DFT results

We ran r2SCAN + SOC on Y2O2(O2) in C2/m, no. 12 and found that its magnitude of the valence-band spin splitting is 0.00 meV, its VB spin-splitting coefficient α is 0.00 eV Å, its SOC-induced conduction-band spin splitting is 0.00 meV and its k-linear conduction-band spin-splitting coefficient is 0.00 eV Å.

When Zr2Pd2Ag in P4/mbm, no. 127 is calculated with DFT-r2SCAN, the bulk modulus B0 is 138 GPa.

When GdYbSe3 in Cmcm is calculated with r2SCAN+rVV10, the Gd spin moment magnitude (with SOC) is 6.97 Bohr magnetons and the Yb spin moment magnitude (with SOC) is 0.54 Bohr magnetons.

When Sc4SbN2S in P-6m2, no. 187 is calculated with DFT-r2SCAN, the ρλ figure of merit along the worst transport axis is 47.7 ×10⁻¹⁶ Ω m².